Calculated properties

Pt2Co3Fe3 (P21/m), (2,2) superlattice by PET-OMat-S (machine-learned potential) -> polycrystalline shear modulus in the Voigt-Reuss-Hill approximation 110.3 GPa, Hill-averaged Young's modulus 280.0 GPa, Hill-averaged Poisson ratio 0.269, polycrystalline longitudinal sound velocity 5.147 km s⁻¹, shear sound speed (polycrystalline) 2.893 km s⁻¹, Debye temperature derived from elastic moduli 423.8 K
Sn2MgCaO6 (C2/m), (2,2) superlattice by HSE06 hybrid DFT -> V/N 11.5 Å³ per atom
TaNbS (P21/m), 2 + 2 superlattice by HSE06+D3(BJ) -> V/N 15.8 Å³ per atom
HfTiBr6 (P-31m) by rev-vdW-DF2 -> V/N 29.0 Å³ per atom
ordered Cu5Al0.5In0.5 (P-62m), (1,1) superlattice by MACE-MPA-0 (machine-learned potential) -> formation energy from the elements -0.05 eV atom⁻¹
Ta3Au (P4/mmm) by r2SCAN meta-GGA -> a 3.375 Å, unit-cell parameter c 6.248 Å, density ρ 17.26 g/cc, average nearest-neighbour interatomic distance 2.838 Å, average distance from Au to its 14 nearest neighbors 3.057 Å
InHfN2 (P4/nmm), (2,2) superlattice by RPA@r²SCAN -> formation energy from the elements -0.74 eV atom⁻¹
WNi2Fe (P4/mmm) by DFT (PBEsol) -> computed E_g 0.00 eV
ordered Si0.5Ge0.5S2 (I-4), (1,1) superlattice by G0W0+BSE -> binding energy of the first direct exciton 0.547 eV, lowest bright exciton energy 3.888 eV, real part of the complex refractive index at 589 nm with excitonic effects 2.404
GaInSSe2, 2D slab, bilayer, 180° twist, Se on top of In by rev-vdW-DF2 -> computed E_g 0.00 eV
B19 IrW by DFT (PBEsol) -> formation energy from the elements -0.31 eV atom⁻¹
GaCoRhMn (F-43m) by DFT (PBEsol) -> polycrystalline longitudinal sound velocity 5.923 km s⁻¹, shear sound speed (polycrystalline) 3.102 km s⁻¹, Debye temperature derived from elastic moduli 447.1 K